First-principles data

With DFT-HSE06, we obtain for the (010) surface plane of orthorhombic cesium selenide (Cs2Se) (Fdd2) (film 14.4 angstroms in thickness) a calculated band gap of 2.30 eV.
Calculations on orthorhombic MoTa3Si2 (Fmm2) with DFT-HSE06 (remark: doubtful: it includes the strain energy of another functional's geometry) yield an E_form of -0.57 eV per atom.
With v2-sregTM, we obtain for a Zn substitutional on Al in cubic AlFe4W (F-43m) (substituted fraction x = 1/4) an electronic density of states near the Fermi level (within about 0.4 eV) of 0.774 states/eV per atom, a spin polarization near the Fermi level of -3.68 %, a total magnetization of the cell of 26.55 Bohr magnetons and a highest spin moment of any atom of 1.853 Bohr magnetons.
With DFT-HSE06, we obtain for a neutral Te vacancy (next to 3 Mo) in WMo3Se4Te4 (Pmm2) (24-atom cell) a calculated maximum gap around the Fermi energy of 0.364 eV and a calculated HOMO-LUMO gap of 0.364 eV.
With DFT-HSE06, we obtain for an Ag substitutional on Au in L12-ordered CuAu3 (substituted fraction x = 1/24) an energy of substitution of 0.01 eV.
Calculations on hexagonal zirconium diselenide (ZrSe2) (P-6m2) with r²SCAN+D3(BJ) yield an E_form of -1.49 eV per atom.
With SevenNet-l3i5 (machine-learned potential), we obtain for monoclinic VNbHf2N4 (Cm) an average volume per atom of 10.8 Å³ per atom.
With DFT-r2SCAN, we obtain for Au4In2SnSb (Pmm2) (remark: doubtful: the k-mesh, or the interpolation on it, may be too coarse) a lattice constant a of 3.991 angstrom, a b lattice parameter of 4.084 angstrom and a unit-cell edge length c of 10.71 angstrom.
Calculations on triclinic RuAs3 (P-1) with N12-SX yield a calculated band gap of 1.47 eV.
Calculations on monoclinic FeAuBaF6 (C2) with MVS yield a highest spin moment of any atom of 4.282 Bohr magnetons.
With DFT-r2SCAN, we obtain for a hexagonal SnCuZr(11-20) slab (P6_3mc) (film 8.8 angstroms in thickness) a surface formation energy of 1.50 J m-2.
Calculations on Ba2MnB2O6 (C2/m) with DFT-PBEsol (remark: not the ground state) yield a Debye characteristic temperature from elastic data of 362.3 K.